{"compound": "p-chloranil (C₆Cl₄O₂)", "system": "+0.75% biaxial strain in the (001) plane", "method": "rVV10", "elastic strain energy [meV atom⁻¹]": 0.095, "avg. in-plane stress (+ = tension) [GPa]": 0.124}